formula & symmetry & case & method & DOS near EF (about ±0.4 eV) [states/eV per atom] \\
\hline
VW2Si6 & C222 & neutral v_V center, 36-site supercell & mBEEF & 0.290 \\
Ca2Pd3Ag & R-3m & Y_Ca center, doped with 12.5% yttrium & BLYP & 0.403 \\